Calculated properties

- cubic perovskite SrTaO3: RPBE (remark: doubtful) density of states within about 0.2 eV of the Fermi energy 0.227 states/eV per atom